Simulation summary

Formula; Space group; Theory; Formation energy [eV per atom]
AuBa2Cu; P4/mmm; LDA; -0.27